CuYS₂(112̄0) (space group P3m1, No. 156), 3.9 Å film | r²SCAN | electron affinity: 2.73 eV
chalcopyrite copper gallium diselenide(110), 5.9 Å film | r²SCAN | electron affinity: 4.62 eV; vs measured: CuGaSe2 (I-42d): electron affinity 4 eV
NiY₂Ge(010) (space group P2₁/m, No. 11), 4.1 Å film | HSE (remark: doubtful: this k-mesh is coarse for a metal) | electron affinity: 2.70 eV
Ba2AuP (space group Fm-3m), (110) surface, 8.3 Å film | r²SCAN | electron affinity: 2.47 eV
Sr₄O₃F₂(010) (space group C2/m, No. 12), 7.2 Å film | GGA-PBEsol | electron affinity: 1.45 eV
Cr₂Ta₂O₁₁ (space group R3̄m, No. 166), 2D form, 1 layer | TM | electron affinity: 6.34 eV
chalcopyrite SnCdSb₂(110), 13.8 Å film | SCAN+rVV10 | electron affinity: 4.50 eV
Al₂GaInP₄(100) (space group I4̄2m, No. 121), 11.1 Å film | HSE12 | electron affinity: 3.84 eV
LiSeAsS(010) (space group Cm, No. 8), 10.6 Å film | r²SCAN | electron affinity: 4.15 eV
AlBaLiF₆(112̄0) (space group P312, No. 149), 10.3 Å film | HSE | electron affinity: 1.37 eV
AlNaSe₂(100) (space group I4/mcm, No. 140), 7.5 Å film | r²SCAN+D3(BJ)-ATM | electron affinity: 3.19 eV
PbCa₄Te₅(001) (space group I4/mmm, No. 139), 15.8 Å film | r²SCAN | electron affinity: 2.87 eV